r2SCAN predicts that an In atom (bonded to 6 O; 3.89 Å from the defect) at interstitial H (charge +1; as a hydroxyl; nearest metals Ga at 2.4 Å, In at 2.5 Å, In at 2.8 Å, In at 2.9 Å and In at 3.0 Å) in amorphous mixed oxide of indium, gallium and zinc in the atomic proportions 3:2:1 (remark: such values missed their lab check, which had only other elements; a learned potential made the glass) has an indium-115 quadrupolar coupling C_Q of -166 MHz and an asymmetry parameter of the nuclear quadrupole interaction of 0.67.